Simulation summary

CoIrZr [Imma, no. 74] (-1% (010) biaxial strain) was studied in PBEsol, where its calculated E_g equals 0.00 eV.
Within r2SCAN, Li2Sn3PbTe6 [C2/m] (on the lattice of Li2Sn3GeTe6) is found to have a calculated E_g of 0.00 eV.
La₂NTeF [C2/m, no. 12] was studied in SG4, where its calculated lowest direct bandgap equals 1.573 eV.
Within PBEsol, LuPO4 [I41/amd] (on the lattice of LuSbO4) is found to have a calculated E_g of 4.05 eV.
InNbZrC [P3̄m1, no. 164] was studied in OFR2, where its E_f equals -0.68 eV/atom.
Within HSE06, ZnAl2O4 spinel [Fd-3m] (+1.2% biaxial strain in the (111) plane) is found to have a calculated lowest direct bandgap of 5.688 eV, a hole effective mass (harmonic mean over directions) of 0.937 m_e, a total energy per atom referenced to zero strain of 3.848 meV atom⁻¹ and an average of the two in-plane principal stresses (tension taken as positive) of 5.451 GPa.
Within HISS, MnNi₃Fe₄ [Pmmm, no. 47] (remark: doubtful: it relaxed to a cell whose proportions differ from the given one's by over 8%) is found to have a calculated E_g of 0.00 eV.
HfGeSi₂O₈ [Pm, no. 6] was studied in r2SCAN, where its Hf-site bond length averaged over the 6 nearest neighbours equals 2.034 Å.
MnRb₂I₆ [Fm3̄m, no. 225] was studied in vdW-DF2, where its magnetization M equals 0.35 μ_B/atom.
W₃ReS₄Se₄ [Imm2, no. 44] was studied in r2SCAN+D3(BJ), where its mean density of states in a window of roughly ±0.4 eV centred on E_F equals 0.198 states/eV per atom.
Within BEEF-vdW, Pt₅Mo₃ [Pbam, no. 55] is found to have a volume per atom of 15.7 Å3/atom.
N [Immm, no. 71] (under 1.5 GPa pressure) was studied in HSE06+D3, where its distance from N to its farthest first-shell neighbor equals 1.102 Å and its volume change equals -18.27 %.